## Pt$_{3}$Zn$_{3}$Al$_{2}$ (space group Pm)
LDA results
density of states within about 0.4 eV of the Fermi level: 0.293 states/eV per atom

## Sb$_{2}$S$_{3}$ (space group C2/m)
LDA results
remark: doubtful: it relaxed to a cell whose proportions differ from the given one's by over 8%
calculated widest gap near the Fermi level: 0.572 eV
calculated gap between filled and empty levels: 0.572 eV
expt.: Sb2S3 (Pnma): band gap 1.7 eV (0 K)

## (100) rutile HfO$_{2}$ surface (space group P4$_{2}$/mnm), 12.1-Å-thick slab
PBEsol results
ionization energy: 7.76 eV

## InGa3SeS3 (space group P3m1)
LDA results
calculated band gap: 0.93 eV

## GeSiO$_{4}$ (space group Pmmm)
HSE06 results
calculated widest gap near the Fermi level: 5.015 eV
calculated gap between filled and empty levels: 5.015 eV

## SnBiSbSe4 (space group R3m), sheet, 2 layers
rVV10 results
cleavage energy: 0.42 J/m2

## ScSb$_{3}$Se$_{2}$Te$_{4}$, titanium at the antimony position (site 2 of 3) in a sheet, 1-in-6 replacement
PBE results
net spin moment of the cell: 1 μB
largest spin moment on one atom: 0.721 μB

## (110) cubic ZnTe surface, 4.4-Å-thick slab
PET-MAD-S 1.6 (machine-learned potential) results
surface energy: 0.30 J/m2
expt.: surface energy 0.56 J/m² ((110) face, fracture energy, fracture experiments)

## L10 FePt (space group P4/mmm), (110) surface, 3.8 Å film
PBE results
work function: 5.00 eV

## In5P2AsSb2 (space group Cm)
r2SCAN results
volume: 29.8 Å³/atom

## (100) K$_{2}$HgO$_{2}$ surface (space group I4/mmm), 3.9-Å-thick slab
HSE06@PBE results
calculated smallest direct gap: 3.242 eV

## ThIrGa (space group P31m), Cu substituting for Ir (next to 3 Ga and 6 Th), 1 in 9
PBEsol results
substitution energy: 1.39 eV

## CsRbSnI$_{6}$ (space group F$\bar{4}$3m), hafnium at the tin position, 1-in-4 replacement
PW91 results
remark: doubtful: it includes the strain energy of another functional's geometry
substitution energy: -3.22 eV

## Al$_{5}$Sb$_{2}$P$_{2}$As (space group C2)
revPBE results
remark: doubtful: it includes the strain energy of another functional's geometry
energy of formation: -0.39 eV/atom

## Cd6Te3S2Se (space group Cm)
PBEsol results
hole mass (harmonic mean over directions): 0.169 m_e
energy of mixing from Cd6S5Se and Cd6Te5Se in the Cm structure: 17.36 meV/atom

## 4H-Cu (space group P63/mmc), (0001) surface, 6.2 Å film
PBEsol+D3(BJ) results
remark: doubtful: the k-mesh, or the interpolation on it, may be too coarse
work function: 4.90 eV
expt.: Cu (Fm-3m): work function 4.48 eV (approximate, photoelectric threshold)

## (010) TaNb$_{2}$C$_{3}$ surface (space group Immm), 6.7-Å-thick slab
PBEsol results
surface energy: 1.76 J/m2

## Cu$_{2}$Bi$_{2}$Al$_{2}$S$_{3}$Cl$_{8}$ (space group P6$_{3}$/m), tin at the bismuth position, 1-in-4 replacement
LDA results
calculated widest gap near the Fermi level: 0.978 eV
calculated gap between filled and empty levels: 0.000 eV

## HfSiC$_{2}$ (space group R3m), gallium at the silicon position, 1-in-7 replacement
PBEsol results
lattice constant a: 3.307 Å
lattice constant c: 16.61 Å
change in volume per atom: 1.151 %

## W$_{2}$Si$_{3}$Ge (space group Amm2)
PBEsol results
volume: 13.8 Å³/atom

## PtNiSi2 (space group Pmn21), (100) surface, 5.3 Å film
PBE results
surface energy: 1.55 J/m2

## (0001) NaMo$_{3}$Se$_{3}$ surface (space group P6$_{3}$/m), 11.3-Å-thick slab
PBEsol results
remark: doubtful: it includes the strain energy of another functional's geometry
surface energy: 1.02 J/m2

## Bi$_{4}$Sb$_{3}$As (space group R3m)
PET-OMAD-S (machine-learned potential) results
shear modulus (Hill average): 21.26 GPa
Young's modulus (Hill average): 54.18 GPa
elastic constant C11: 78.06 GPa
elastic constant C12: 27.32 GPa
elastic constant C13: 27.46 GPa
elastic constant C33: 48.52 GPa

## rhombohedral Sb, neutral carbon interstitial, 32-atom supercell
PBEsol results
density of states within about 0.4 eV of the Fermi level: 0.357 states/eV per atom